First-principles data

formula	space group	system	method	electronic density of states near the Fermi level (within about 0.2 eV) [states/eV per atom]
Ba2CuO4	#139	(001)-oriented surface, 6.4 Å film	mBEEF	0.642